Simulation summary

At the r2SCAN level, the (112) Hf2Ru4SnSi surface in P4/mmm, No. 123 shows an electron work function of 4.3 eV. At the r2SCAN level, the (231) YAu4 surface in I4/m, No. 87 shows an electron work function of 4.5 eV. At the r2SCAN+rVV10 level, the (201) CaPd6Ag surface in P4/mmm, No. 123 shows an electron work function of 4.3 eV. At the r2SCAN level, the (10-11) Ta20N19 surface in R-3m, No. 166 shows an electron work function of 5.2 eV. According to r2SCAN+rVV10, the (100) ZrNiGe surface in Pnma, No. 62 (non-spin-polarized) has an electron work function of 3.8 eV. According to r2SCAN, the (110) Ti2Co surface in I4/mmm, No. 139 has an electron work function of 4.0 eV. According to r2SCAN, the (112) surface of Mo4CrGe3 in I4/mcm has an electron work function of 4.2 eV. At the r2SCAN level, the (101) V7Mn6Fe2 surface in P2/m, No. 10 shows an electron work function of 4.1 eV. At the r2SCAN level, the (100) surface of Cu5PdSe4 in P-4 shows an electron work function of 5.4 eV. According to r2SCAN, the (113) LaPd4Al surface in P4/mmm, No. 123 has an electron work function of 3.9 eV. According to r2SCAN, the (111) TaCuGa2 surface in P4/mmm, No. 123 has an electron work function of 4.7 eV. At the r2SCAN level, the (010) ZrGa surface in Cmcm, No. 63 shows an electron work function of 3.2 eV. At the PBEsol level, the (01-15) surface of Ba2Cu2Te in R-3m shows an electron work function of 2.8 eV. At the r2SCAN+rVV10 level, the (21-30) LaGe2 surface in P6/mmm, No. 191 shows an electron work function of 3.8 eV. According to r2SCAN, the (113) Fe6AlGe surface in P4/mmm, No. 123 has an electron work function of 4.5 eV. According to PBEsol, the (110) surface of Pd2RhTe2Se in Pnma has an electron work function of 4.7 eV.